CoSi2, (111) film, about 9 Å thick, with Ta for the outermost Si; r²SCAN; work function: 3.64 eV
CrO3 in Ama2, nitrogen on the oxygen site (site 2 of 3), 16.7% N doping; r2SCAN+rVV10; lattice constant a: 5.756 Å; lattice constant b: 8.288 Å; lattice constant c: 4.577 Å; mean distance from the doped site to its nearest neighbour: 1.618 Å; change in volume per atom: -0.615 %
CuAu-type NaBi; GGA-PBEsol; density of states within about 0.2 eV of the Fermi level: 0.358 states/eV per atom; mean Fermi velocity: 10.59 10⁵ m/s
orthorhombic PdSe2 in Pbca, neutral selenium vacancy, 24-atom cell, Se-rich growth conditions; SevenNet-l3i5 (machine-learned potential) (remark: doubtful: it includes the strain energy of another functional's geometry); defect formation energy: 0.45 eV